Formula & Space group & System & Method & Remark & Net spin moment of the cell [μB] & Largest spin moment on one atom [μB] \\
\hline
antifluorite Li2S & Fm-3m & Cd substituting for Li, 1 in 32 & DFT (LDA) & - & 0.972 & 0.176 \\
InYAl$_2$N$_4$ & P3m1, no. 156 & neutral indium interstitial, under +3% of biaxial strain in the (0001) plane (on the ordered crystal's own axes), 32-atom cell & OFR2 & doubtful: the moment doesn't fit the electron count, so bands are partly filled on this k-mesh & 0.741 & 0.085 \\
SrRu$_2$O$_6$ & P$\bar{3}$1m, no. 162 & carbon incorporated on the oxygen sublattice, 16.7% C & mBEEF & doubtful & 0.176 & 0.079 \\
monazite-type calcium selenate & - & nitrogen incorporated on the oxygen sublattice (site 4 of 4), 1 in 16 & DFT-r2SCAN & - & 1 & 0.623 \\
O3-lithium chromium oxide & - & phosphorus incorporated on the oxygen sublattice, 1 in 14 & mBJ & not the ground state & 20 & 2.728 \\
Ag$_3$PSe$_4$ & Pmn2$_1$, no. 31 & iron incorporated on the silver sublattice (site 2 of 2), 1 in 12 & DFT-PBEsol & - & 3.074 & 2.660 \\
ordered Cd$_{0.5}$Hg$_{0.5}$Te & P3m1, no. 156 & neutral cadmium on the tellurium site (site 6 of 6), 36-atom cell & BEEF-vdW & doubtful & 0.438 & 0.045 \\
Zr$_3$GeO$_8$ & I$\bar{4}$2m, no. 121 & iron incorporated on the germanium sublattice, 1 in 4 & GAM & - & 4 & 3.331 \\
Mg$_2$MnO$_3$ & C2/m, no. 12 & calcium incorporated on the magnesium sublattice, 1 in 8 & DFT-PBEsol & - & 0.000 & 4.227 \\
barium bismuthate (BaBiO$_3$) & R3, no. 146 & neutral bismuth vacancy defect (site 1 of 2), 30-atom cell & PBEsol+D3(BJ) & doubtful: the moment doesn't fit the electron count, so bands are partly filled on this k-mesh & 1.869 & 0.560 \\
MgCdZnO3 & P-4m2 & N substituting for O (next to 2 Cd and 2 Zn), 1 in 24 & DFT-PBEsol & - & 1 & 0.429 \\
RbKNaSb & F$\bar{4}$3m, no. 216 & neutral potassium vacancy defect, 32-atom cell & DFT-r2SCAN & doubtful: the moment doesn't fit the electron count, so bands are partly filled on this k-mesh & 0.865 & 0.096 \\